{"compound": "AlGaCu2Se2S2", "space_group": "C2", "system": "gallium vacancy", "method": "r2SCAN with HSE06 band edges", "remark": "further charges may be stable", "transition level above valence band (-2/-3) [eV]": 1.02, "transition level below conduction band (-2/-3) [eV]": 1.16}
{"compound": "Pb0.867Sn0.133Se", "space_group": "Fm-3m", "system": "random solid solution", "method": "r2SCAN+rVV10", "mixing energy [meV/atom]": 2.0, "interaction parameter [eV per shared site]": 0.035, "density [g/cm³]": 7.94, "volume above Vegard's law [%]": 0.1}